## Al2NiTi (P4/mmm)
PBEsol+DMFT results
largest long-lived d-shell local moment in the paramagnetic state: 0.256 Bohr magnetons
max. d-shell μ_inst: 1.656 Bohr magnetons
quasi-particle mass in units of the bare band mass: 1.251

## NbSe8W3 (Pmm2)
HSE06+D3(BJ) results
theoretical band-gap energy: 0.00 eV